Q: What does r2SCAN give for cubic CaLaInGa (F4̄3m, No. 216)?
A: The free-carrier plasma frequency is 4.82 eV, the root mean square (RMS) electron velocity on the Fermi surface is 6.36 ×10⁵ m/s and the ρ·λ is 14.1 ×10⁻¹⁶ Ω m².

Q: What does r2SCAN give for Sr2ScPt4Si3 (P-4m2)?
A: The free-carrier plasma frequency is 3.68 eV, the root mean square (RMS) electron velocity on the Fermi surface is 5.04 ×10⁵ m/s, the ρ·λ is 18.9 ×10⁻¹⁶ Ω m², the ωp,min is 2.39 eV, the ωp,max is 4.18 eV and the resistivity–mean free path product along the best axis is 14.8 ×10⁻¹⁶ Ω m².

Q: What does r2SCAN give for tetragonal La₂Rh₃ZnAs₄ (P4̄m2, No. 115)?
A: The free-carrier plasma frequency is 3.92 eV, the root mean square (RMS) electron velocity on the Fermi surface is 5.49 ×10⁵ m/s, the ρ·λ is 18.6 ×10⁻¹⁶ Ω m², the ωp,min is 2.81 eV, the ωp,max is 4.37 eV and the resistivity–mean free path product along the best axis is 15.6 ×10⁻¹⁶ Ω m².

Task: estimate the r2SCAN result for tetragonal HfTiCu₃ (P4/nmm, No. 129).
Answer: free-carrier plasma frequency 3.15 eV, root mean square (RMS) electron velocity on the Fermi surface 4.38 ×10⁵ m/s, ρ·λ 22.7 ×10⁻¹⁶ Ω m², ωp,min 1.90 eV, ωp,max 3.61 eV and resistivity–mean free path product along the best axis 17.2 ×10⁻¹⁶ Ω m²